Computed values

formula; symmetry; case; theory; net spin magnetization summed over all Al sites [electrons]; net spin magnetization summed over all B sites [electrons]; net spin magnetization summed over all N sites [electrons]; net spin magnetization summed over all Si sites [electrons]
wurtzite AlN; P63mc; B on Al's site next to Si on Al's site, charge 0, spin 1/2, about C1 symmetry; DD-PBE0 on HSE06 geometries; 0.27; 0.47; 0.25; 0.00